formula; space group; method; AFQMC correction to E_coh [eV per atom]
tetragonal Ra2HBr2F; P4/nmm, No. 129; AFQMC on cohesion (against r2SCAN); 0.04
scheelite-type barium molybdate; I4_1/a, No. 88; AFQMC on cohesion (against r2SCAN); -0.02
stannite CuZn2GaSe4; -; AFQMC on cohesion (against r2SCAN); 0.05
monoclinic ordered Ga0.25Al0.75N; Pm, No. 6; AFQMC on cohesion (against r2SCAN); 0.06
monoclinic RbLiCdO2; C2/m, No. 12; AFQMC on cohesion (against r2SCAN); 0.00
antifluorite Li2Te; Fm-3m; AFQMC on cohesion (against r2SCAN+rVV10); 0.02
triclinic BaAlSi5O2N7; P1, No. 1; AFQMC on cohesion (against r2SCAN); 0.03
trigonal calcium magnesium nitride (CaMg2N2); P-3m1, No. 164; AFQMC on cohesion (against r2SCAN); -0.11
orthorhombic KSi2N3; Cmc2_1, No. 36; AFQMC on cohesion (against r2SCAN); 0.06
cubic Rb3SeF; Pm-3m, No. 221; AFQMC on cohesion (against r2SCAN+rVV10); -0.08
hexagonal LiBeSb; P6_3mc, No. 186; AFQMC on cohesion (against r2SCAN); 0.07
orthorhombic RaSiN2; Cmce, No. 64; AFQMC on cohesion (against r2SCAN); 0.06
monoclinic BaSrSiO4; P2_1/m, No. 11; AFQMC on cohesion (against r2SCAN); -0.05
tetragonal CALYO (CaYAlO4); I4mm, No. 107; AFQMC on cohesion (against r2SCAN); -0.04
rhombohedral HgCdSeS; R3m, No. 160; AFQMC on cohesion (against r2SCAN+rVV10); -0.11
stannite Cu2BeSnS4; -; AFQMC on cohesion (against r2SCAN); 0.00
chalcopyrite cadmium germanium phosphide; I-42d, No. 122; AFQMC on cohesion (against r2SCAN); 0.10
HgP; C2/m; AFQMC on cohesion (against r2SCAN); 0.02
scheelite-type zirconium silicate; -; AFQMC on cohesion (against r2SCAN); 0.07
elpasolite Cs2NaScF6; Fm-3m; AFQMC on cohesion (against r2SCAN); 0.03
monoclinic ScP5; P2_1/m, No. 11; AFQMC on cohesion (against r2SCAN+rVV10); -0.10
monoclinic potassium cyanamide (K2CN2); C2/m, No. 12; AFQMC on cohesion (against r2SCAN+rVV10); -0.12
orthorhombic Rb2LiSb; Cmcm, No. 63; AFQMC on cohesion (against r2SCAN+rVV10); -0.05
tetragonal Ba3Al2O5F2; I4/mmm, No. 139; AFQMC on cohesion (against r2SCAN); -0.07
tetragonal NaSrTeF; P4/nmm, No. 129; AFQMC on cohesion (against r2SCAN+rVV10); -0.17
trigonal Cs2Al2Sb2O7; P-3m1, No. 164; AFQMC on cohesion (against r2SCAN); 0.02
Ag2ZrTeO6; R3; AFQMC on cohesion (against r2SCAN); 0.01
tetragonal AgZn2InSe4; I-42m, No. 121; AFQMC on cohesion (against r2SCAN+rVV10); -0.13
PbMg2F6; P-31m; AFQMC on cohesion (against r2SCAN); 0.00
orthorhombic Mg2InPN4; Pmn2_1, No. 31; AFQMC on cohesion (against r2SCAN); 0.03
beta-potassium silanide; Pnma, No. 62; AFQMC on cohesion (against r2SCAN); 0.03
orthorhombic RbSrBr3; Cmcm, No. 63; AFQMC on cohesion (against r2SCAN+rVV10); -0.07